Computed values

At the r2SCAN+rVV10 level, αII-VO(PO4) (at 600 K) shows a frequency ω at which the normalized cumulative κL reaches 50% of 126 1/cm and a frequency ω at which the normalized cumulative κL reaches 90% of 384 1/cm. At the r2SCAN + SOC level, valence-band holes in Pb(OH)I (space group Pnma, No. 62) shows a S (600 K, doping 1e+18 cm⁻³) of 725 μV K⁻¹, a S (600 K, doping 1e+19 cm⁻³) of 527 μV K⁻¹, a S (600 K, doping 1e+20 cm⁻³) of 332 μV K⁻¹ and a S (600 K, doping 1e+21 cm⁻³) of 160 μV K⁻¹.